DFT (PBE) run on Ge3PbSi2 [I-4m2], (100)-oriented surface, 6.2 Å thick film finished: average nearest-neighbor distance = 2.558 Å, film thickness measured between the outermost atomic centers = 4.654 Å, minimum interatomic distance = 2.434 Å